crystal  case  theory  remark  result
Ru (0001), bare  MoO2Cl2 adsorbed on a full inhibitor layer of bis(dimethylamino)dimethylsilane (bound by SiMe2(NMe2)2 → SiC6H17N2* + ½ H2; 1.9 per nm²), less one molecule per cell,, simulation cell cross-section 1.57 nm²  r²SCAN+rVV10  not checked against measurements  molecular adsorption energy (negative if bound) -3.65 eV
the gas-phase dissociation IrOBr4 → IrBr4 + O  -  B2GP-PLYP-D3(BJ)//ωB97X-D3(BJ)  not checked against measurements; a ground state's spin is unsure  BDE at 0 K 3.26 eV
HfI4/RuO2(110), clean surface  undissociated, 0.85 molecules/nm²  r²SCAN+rVV10  the slab's magnetism is unchecked; the slab's magnetism is probably much exaggerated; at best metastable, as a reacted form is lower in r2SCAN+rVV10  closest bonding distance of adsorbate I to surface Ru 2.73 Å; closest bonding distance of adsorbate Hf to surface O 2.06 Å; maximum adsorption-induced Hf–I bond length change 0.431 Å
interstitial tungsten atom inside an isolated WSe2 monolayer (2H polytype) with both in-plane lattice constants reduced by 2%  -  HSE06  the same atoms are lower as another defect; such values missed their lab check  charge-state transition level (1-/0) referenced to the VBM 2.18 eV; charge-state transition level (1-/0) under the CBM -0.03 eV; vacuum-aligned ε(0/-1) -3.22 eV; charge-state transition level (2-/1-) referenced to the VBM 2.61 eV; charge-state transition level (2-/1-) under the CBM -0.46 eV; vacuum-aligned ε(-1/-2) -2.79 eV